Simulation summary

CaCoNiP2(100) surface [I-4m2], t_film = 7.7 Å by PW91 → work function 3.95 eV